DFT results

According to PBE0-D3(BJ), the gas-phase reaction Fe(CO)4(NMe3) → Fe(CO)4 + NMe3 has a Fe-N distance to the leaving ligand in the reactant of 2.119 Å, a total Wiberg-Mayer bond order to the leaving ligand of 0.29, a relaxed force constant of the bond that breaks of 118 N/m, a Bader charge on the leaving ligand in the reactant of 0.17 e and an electronic dissociation energy to unrelaxed fragments of 201 kJ/mol.